{"compound": "alpha-Al₂O₃", "system": "F-on-O substitution (F_O), minimum-energy configuration at every charge state", "method": "r2SCAN meta-GGA", "remark": "not checked against measurements", "ΔV_rel (q = -1, EF = EV) [Å3]": 7.6, "relaxation volume in charge state -1 with the Fermi level at the conduction band minimum [Å3]": -0.3, "biaxial strain coefficient of the formation energy ((001) plane, tensile strain positive) in charge state -1, Fermi energy at the valence-band maximum [meV/%]": -329, "strain derivative of the defect formation energy for uniaxial stress along [100] (tensile strain positive), charge state -1, EF at the VBM, minimum over defect orientations [meV/%]": -175, "max. dE_f/dε over orientations (uniaxial stress ∥ [100], tensile ε > 0, q = -1, EF = E_VBM) [meV/%]": -65}
{"compound": "w-AlN", "system": "pair made of a Zr-on-Al substitution and a N vacancy (Zr_Al–V_N), minimum-energy configuration at every charge state", "method": "DD-r2SCAN", "remark": "not checked against measurements", "relaxation volume of the defect with charge 0 [Å3]": 6.4, "formation energy sensitivity to equibiaxial tensile strain in the (001) plane for the defect with charge 0, ∂E_form/∂ε [meV/%]": -183, "lowest slope of formation energy vs. tensile strain among defect orientations, uniaxial stress along [100], charge 0 [meV/%]": -104, "maximum ∂E_form/∂ε over orientations, uniaxial tension along [100] with lateral relaxation, charge state 0 [meV/%]": -46}
{"compound": "HfZrO4", "space_group": "Pc", "system": "interstitial Au, an ordered alloy, in the lowest form on its migration path", "method": "HSE06 hybrid DFT", "remark": "depends on the cell's size; a rival form or path lies close; not checked against measurements", "ΔV_rel (q = +3, EF = EV) [Å3]": 25.6, "relaxation volume in charge state +3 with the Fermi level at the conduction band minimum [Å3]": 30.8}
{"compound": "tetragonal GeO₂", "system": "germanium–oxygen divacancy (V_Ge–V_O), minimum-energy configuration at every charge state", "method": "DD-r2SCAN", "remark": "not checked against measurements", "ΔV_rel (q = -1, EF = EV) [Å3]": 5.1, "relaxation volume in charge state -1 with the Fermi level at the conduction band minimum [Å3]": -3.2}
{"compound": "Si", "space_group": "P63/mmc", "system": "S on Si's site at the I3 (T2) stacking fault on (0001), charge 0", "method": "r2SCAN (VASP)", "relaxation volume far from the fault [Å3]": 0.2}
{"compound": "4H-SiC", "space_group": "P6₃mc", "system": "pair made of interstitial O and interstitial O (Oᵢ–Oᵢ), minimum-energy configuration at every charge state", "method": "DD-r2SCAN", "remark": "not checked against measurements", "relaxation volume of the defect with charge 0 [Å3]": 16.2, "formation energy sensitivity to equibiaxial tensile strain in the (001) plane for the defect with charge 0, ∂E_form/∂ε [meV/%]": -381, "lowest slope of formation energy vs. tensile strain among defect orientations, uniaxial stress along [100], charge 0 [meV/%]": -178, "maximum ∂E_form/∂ε over orientations, uniaxial tension along [100] with lateral relaxation, charge state 0 [meV/%]": -100}
{"compound": "β-Si₃N₄", "system": "Hg-on-Si substitution (Hg_Si), minimum-energy configuration at every charge state", "method": "r2SCAN meta-GGA", "remark": "not checked against measurements", "relaxation volume of the defect with charge 0 [Å3]": 15.9}
{"compound": "wurtzite GaN", "system": "pair made of a Ga vacancy and interstitial F (V_Ga–Fᵢ), minimum-energy configuration at every charge state", "method": "r2SCAN meta-GGA", "remark": "not checked against measurements", "ΔV_rel (q = -1, EF = EV) [Å3]": 6.9, "relaxation volume in charge state -1 with the Fermi level at the conduction band minimum [Å3]": 1.2, "biaxial strain coefficient of the formation energy ((001) plane, tensile strain positive) in charge state -1, Fermi energy at the valence-band maximum [meV/%]": -99, "strain derivative of the defect formation energy for uniaxial stress along [100] (tensile strain positive), charge state -1, EF at the VBM, minimum over defect orientations [meV/%]": -59, "max. dE_f/dε over orientations (uniaxial stress ∥ [100], tensile ε > 0, q = -1, EF = E_VBM) [meV/%]": -7}
{"compound": "monoclinic HfO2", "space_group": "P21/c", "system": "F on O's site, in its lowest form at each charge", "method": "DD-r2SCAN", "remark": "not checked against measurements", "relaxation volume of the defect with charge 0 [Å3]": 3.0}
{"compound": "cubic InP", "space_group": "F4̄3m", "system": "Sb_In at the (111) intrinsic stacking fault, charge state 0", "method": "r2SCAN (VASP)", "relaxation volume far from the fault [Å3]": 11.3}
{"compound": "bixbyite In₂O₃", "system": "Cr-on-In substitution (Cr_In), minimum-energy configuration at every charge state", "method": "r2SCAN meta-GGA", "remark": "not checked against measurements", "ΔV_rel (q = +2, EF = EV) [Å3]": -6.9, "relaxation volume in charge state +2 with the Fermi level at the conduction band minimum [Å3]": 3.9}
{"compound": "Au", "space_group": "Fm-3m", "system": "Hf on Au's site at the intrinsic stacking fault on (111)", "method": "r2SCAN (VASP)", "relaxation volume far from the fault [Å3]": 2.3}
{"compound": "alpha-quartz SiO2", "space_group": "P3221", "system": "Be on Si's site, in its lowest form at each charge", "method": "r2SCAN meta-GGA", "remark": "not checked against measurements", "ΔV_rel (q = -2, EF = EV) [Å3]": -2.3, "relaxation volume in charge state -2 with the Fermi level at the conduction band minimum [Å3]": -32.1, "biaxial strain coefficient of the formation energy ((001) plane, tensile strain positive) in charge state -2, Fermi energy at the valence-band maximum [meV/%]": -7, "∂E_form/∂ε for [100] uniaxial loading with free lateral relaxation, tensile strain positive, charge -2, Fermi energy at the VBM [meV/%]": -3}
{"compound": "sinoite (Si₂N₂O)", "system": "pair made of an O vacancy and interstitial H (V_O–Hᵢ), minimum-energy configuration at every charge state", "method": "HSE06 hybrid DFT", "remark": "not checked against measurements", "ΔV_rel (q = -1, EF = EV) [Å3]": -4.2, "relaxation volume in charge state -1 with the Fermi level at the conduction band minimum [Å3]": -13.5, "biaxial strain coefficient of the formation energy ((001) plane, tensile strain positive) in charge state -1, Fermi energy at the valence-band maximum [meV/%]": 141, "∂E_form/∂ε for [100] uniaxial loading with free lateral relaxation, tensile strain positive, charge -1, Fermi energy at the VBM [meV/%]": 94}
{"compound": "monoclinic InGaZnO₄", "space_group": "P2/m", "system": "pair made of a Li-on-Zn substitution and a Sn-on-Ga substitution (Li_Zn–Sn_Ga), ordered cations, ground-state configuration in each charge state", "method": "HSEsol", "remark": "not checked against measurements", "ΔV_rel (q = +1, EF = EV) [Å3]": 7.9, "relaxation volume in charge state +1 with the Fermi level at the conduction band minimum [Å3]": 11.6}
{"compound": "tetragonal CuAl₂", "space_group": "I4/mcm", "system": "Pt-on-Al substitution (Pt_Al)", "method": "r2SCAN meta-GGA", "relaxation volume in a 192-site supercell [Å3]": -2.9, "minimum interatomic distance between the defect atom and Al [Å]": 2.50, "displacement of the Pt defect atom from its site center [Å]": 0.18, "Bader charge of the Pt defect atom [e]": -1.92}